Simulation summary

Within harmonic transition-state theory on optB88-vdW//rev-vdW-DF2, the surface reaction CH₃CH(CH₃)CH₂C(CH₃)CH₃_ads → CH₃CH(CH₃)CHC(CH₃)CH₃_ads + H_ads on single-crystal Ru(101̄5) (remark: the same calculation in rev-vdW-DF2 missed its lab check on barriers) is found to have a log10 of the forward rate constant in s⁻¹ (200 °C) of 13.0, a log10 of the forward rate constant in s⁻¹ (300 °C) of 13.1, a log10 of the forward rate constant in s⁻¹ (400 °C) of 13.1 and a log10 of the backward rate constant in s⁻¹ (300 °C, per site at unit coverages) of 6.3. the step in which adsorbed CCHCHCCHCHC and adsorbed O react to give adsorbed CCHCHCCHCC and adsorbed OH on Rh(211) was studied in harmonic transition-state theory on rev-vdW-DF2 (remark: this method missed its lab check on barriers), where its log10 of the forward rate constant in s⁻¹ (200 °C, per site at unit coverages) equals -0.7, its log10 of the forward rate constant in s⁻¹ (300 °C, per site at unit coverages) equals 1.8, its log10 of the forward rate constant in s⁻¹ (400 °C, per site at unit coverages) equals 3.5 and its log10 of the backward rate constant in s⁻¹ (300 °C, per site at unit coverages) equals 5.6. decomposition of adsorbed SiH₃CH₃ to adsorbed CH₃ and adsorbed SiH₃ on the Mo(110) surface was studied in harmonic transition-state theory on rev-vdW-DF2 (remark: this method missed its lab check on barriers; it probably has a faster way to split), where its log10 of the forward rate constant in s⁻¹ (200 °C) equals 8.2, its log10 of the forward rate constant in s⁻¹ (300 °C) equals 9.1, its log10 of the forward rate constant in s⁻¹ (400 °C) equals 9.7, its log10 of the backward rate constant in s⁻¹ (300 °C, per site at unit coverages) equals 3.8 and its log10 of the reaction probability per collision from the gas (300 °C) equals 0.0. Within harmonic transition-state theory on rev-vdW-DF2, the step in which adsorbed CCH₂CHC and adsorbed O react to give adsorbed CCHCHC and adsorbed OH on Ir(111) (remark: this method missed its lab check on barriers) is found to have a log10 of the forward rate constant in s⁻¹ (200 °C, per site at unit coverages) of -1.0, a log10 of the forward rate constant in s⁻¹ (300 °C, per site at unit coverages) of 1.5, a log10 of the forward rate constant in s⁻¹ (400 °C, per site at unit coverages) of 3.3 and a log10 of the backward rate constant in s⁻¹ (300 °C, per site at unit coverages) of 2.2.